First-principles data

compound  symmetry  method  effective hole mass along a direction 19 degrees from the crystallographic b axis [mₑ]  effective mass of holes in a direction inclined at 7° to [11̄1] [mₑ]
C₂₄H₂₃NO₅S  P1  r²SCAN+rVV10  15  26